First-principles data

A Nb dopant on a Zr site paired with a Zr-site vacancy in monoclinic zirconium dioxide (in its lowest form at each charge) was studied in DD-r2SCAN (remark: the supercell may bias an open shell's anisotropy; not checked against measurements), where its minimum eigenvalue of the elastic dipole tensor P(q = -4), electron chemical potential at the VBM (positive for a defect that expands the host) equals 3.0 eV, its intermediate principal double-force moment of the defect (elastic dipole, positive = expansive), charge -4, Fermi level at the top of the valence band equals 6.2 eV and its largest principal elastic dipole component, q = -4, Fermi level referenced to and set at the VBM (positive sign for lattice dilation) equals 21.4 eV.